Formula; Space group; System; Functional; Remark; Result
palladium gold copper silicide (Pd2Au3Cu2Si3); P2/m, no. 10; -; GGA-PBE; doubtful: it includes the strain energy of another functional's geometry; formation energy from the elements -0.1 eV/atom
H2CdGeO4; Pm, no. 6; under biaxial strain of +0.5% in the (001) plane; MACE-MPA-0 (machine-learned potential); -; average volume per atom 10 A^3/atom
ordered GeS0.5Se0.5; -; ultrathin sheet, isotropic in-plane strain of +0.5%; GGA-PBEsol; -; "strain energy 0.216 meV per atom; avg. in-plane σ2D (tension > 0) 0.343 N/m"
tantalum niobium carbide (TaNb2C3); P-6m2, no. 187; -; GGA-PBEsol; doubtful: the average over energy may be far from the value at the Fermi level itself, and can even change the other way; mean density of states in a window of roughly ±0.4 eV centred on EF 0.426 states/eV per atom
tantalum molybdenum sulfide (TaMoS4); Cm, no. 8; -; PBE+D3(BJ); -; "lattice parameter along the a axis 11.91 Å; lattice constant b 3.234 Å; c lattice constant 5.611 Å; theoretical density 6.306 g/cm³; ⟨dNN⟩ 2.421 Å; conventional-cell β 99.07 degrees"
CaNa2OF2; P4/mmm, no. 123; under biaxial strain of -0.5% in the (001) plane; GGA-PBEsol; -; "lattice parameter along the a axis 4.624 Å; c lattice constant 4.563 Å; theoretical density 2.384 g/cm³; ⟨dNN⟩ 2.281 Å; shortest bond length from O to its first coordination sphere 2.281 Å; maximum first-shell bond length around oxygen 2.312 Å"
MnCoPd3Ni3; P-4m2; -; SevenNet-l3i5 (machine-learned potential); -; "G_Hill 65.67 GPa; VRH-averaged elastic modulus E 175.4 GPa; C11 228.3 GPa; C12 145.9 GPa; C13 153.9 GPa; C33 238.8 GPa"
CoNi3 intermetallic; Cmmm, no. 65; -; GGA-PBEsol; -; maximum first-shell bond length around cobalt 2.452 Å